[PBEsol] MgSc4In3 (space group #51), neutral In vacancy (site 3 of 3), 32 atoms/cell: near-Fermi-level density of states (DOS, window half-width ≈ 0.4 eV) = 0.895 states/eV per atom
[optB88-vdW] Pt2PdGe (space group Fmmm), neutral Pt vacancy (13-fold site), 32-atom cell: near-Fermi-level density of states (DOS, window half-width ≈ 0.4 eV) = 0.397 states/eV per atom
[WC] HfWSi2C4 (space group #156), Ge dopant on a C site (next to 4 Si), 1 out of 16: near-Fermi-level density of states (DOS, window half-width ≈ 0.4 eV) = 0.360 states/eV per atom
[r2SCAN+SOC] La3Te2S (space group #164), neutral S vacancy, 24 atoms/cell: near-Fermi-level density of states (DOS, window half-width ≈ 0.4 eV) = 0.657 states/eV per atom
[PBEsol] FePtPdNi5 (space group P4/mmm): near-Fermi-level density of states (DOS, window half-width ≈ 0.4 eV) = 1.165 states/eV per atom, electron spin polarization in an energy window around E_F = -43.25 %, maximum site-projected spin moment = 2.865 Bohr magnetons
[HSE06] ZrNbCN (space group #99), Hf dopant on a Nb site (next to 1 C and 5 N), doped with 12.5% hafnium: near-Fermi-level density of states (DOS, window half-width ≈ 0.4 eV) = 0.276 states/eV per atom
[HSE06] Ru2CoAgAl4 (space group #166), neutral Ru-on-Ag antisite, 32 atoms/cell: near-Fermi-level density of states (DOS, window half-width ≈ 0.4 eV) = 0.169 states/eV per atom
[r2SCAN+SOC] LaNiIn (space group #157), Cd dopant on an In site, 1 out of 9: near-Fermi-level density of states (DOS, window half-width ≈ 0.4 eV) = 0.694 states/eV per atom
[PBEsol] Y2TaPt4Ge3 (space group #21), In dopant on a Ge site (5-fold site), 1 out of 9: near-Fermi-level density of states (DOS, window half-width ≈ 0.4 eV) = 0.587 states/eV per atom
[PBEsol] Cu2SiSe4 (space group #121), S dopant on a Se site, 1 out of 20: near-Fermi-level density of states (DOS, window half-width ≈ 0.4 eV) = 0.636 states/eV per atom
[PBEsol] Ir2BiO6 (space group #162) (remark: not the ground state): near-Fermi-level density of states (DOS, window half-width ≈ 0.4 eV) = 0.627 states/eV per atom, electron spin polarization in an energy window around E_F = -16.52 %, maximum site-projected spin moment = 0.477 Bohr magnetons
[PBEsol] RuCoNiAl3 (space group P4mm), Si substituting for Al (next to 6 Al, 4 Co and 4 Ni), 1 in 12: near-Fermi-level density of states (DOS, window half-width ≈ 0.4 eV) = 0.455 states/eV per atom, electron spin polarization in an energy window around E_F = 1.73 %, net spin magnetic moment per cell = 0.630 Bohr magnetons, maximum site-projected spin moment = 0.201 Bohr magnetons
[r2SCAN+SOC] Ca2AgIn5 (space group #139), neutral In vacancy (next to 4 Ca and 8 In), 32 atoms/cell: near-Fermi-level density of states (DOS, window half-width ≈ 0.4 eV) = 0.465 states/eV per atom
[rVV10] PuCo2Si2 (space group Fmmm), neutral Si vacancy, 30-atom cell: near-Fermi-level density of states (DOS, window half-width ≈ 0.4 eV) = 1.574 states/eV per atom, electron spin polarization in an energy window around E_F = -2.17 %, net spin magnetic moment per cell = 0.385 Bohr magnetons, maximum site-projected spin moment = 4.605 Bohr magnetons
[HSE06] SrMgAu (space group Pnma): near-Fermi-level density of states (DOS, window half-width ≈ 0.4 eV) = 0.425 states/eV per atom
[HSE06] Ca2HfPt4Ga3 (space group P-4m2), neutral C interstitial, 30-atom cell: near-Fermi-level density of states (DOS, window half-width ≈ 0.4 eV) = 0.306 states/eV per atom